Simulation summary

At the r²SCAN level, MnGeN₂ in I4̄2d shows a formation energy of -0.40 eV per atom.
According to the Bethe-Salpeter equation for an X-ray absorption spectrum (on r2SCAN's bands), (NO)(PF₆) in P1̄ has a cross-section at the first peak of the O K edge by the Bethe-Salpeter equation of 10.14 Mb.
According to r²SCAN, the (022̄1) surface of strontium mercury titanium oxide (SrHg₃Ti₄O₁₂) in R3̄ has a surface energy of 1.17 J/m².
According to r2SCAN with independent particles and G0W0's gap, magnesium cadmium selenide (Mg₂Cd₃Se₅) in I4̄m2 has a spread of the onset of absorption between polarisations of 0.10 eV, an electronic permittivity by independent particles of 5.02, a limiting solar efficiency of a film 500 nm thick of 8.4 % and an absorption coefficient at 589 nm of 0.00 per μm.